zinc-blende SiGe in F-43m, Rh on Si's site, an ordered alloy, in its lowest form at each charge
functional: HSE06
remark: the same atoms are lower as another defect; not checked against measurements
algebraically smallest eigenvalue of Pij, the elastic dipole tensor, in the 0 charge state (positive if the crystal expands): -4.1 eV
middle principal value of the elastic dipole tensor Pij at q = 0 (positive = expands the crystal): -3.1 eV
largest eigenvalue of the defect force-dipole tensor at charge 0 (positive when the defect expands the lattice): 4.9 eV

osmium (Os) in P63/mmc, hexagonal, Os vacancy hopping, self-diffusion
functional: RPBE on r²SCAN geometries
intrinsic diffusion activation energy (equilibrium vacancies): 6.07 eV